Simulation summary

crystal  system  theory  remark  stable charge with the Fermi level at the VBM of bixbyite In2O3 [e]  stable charge with the Fermi level at the CBM of bixbyite In2O3 [e]
W_In + H near the a-Al$_2$O$_3$/bixbyite-In$_2$O$_3$(001) interface  0.9 Å into the bixbyite In2O3 from interface 1  TASK  one site in one model; shallow levels aren't counted; the passivant doesn't stay bonded at the defect; its depth differs with its charge  4  1